Computed values

PBEsol predicts that a 2D sheet of GeSSe has an average in-plane Young's modulus of the sheet of 49.11 N/m. PET-OMat-S (machine-learned potential) gives a 2D sheet of Sb2SnTe4 an average in-plane Young's modulus of the sheet of 56.27 N/m.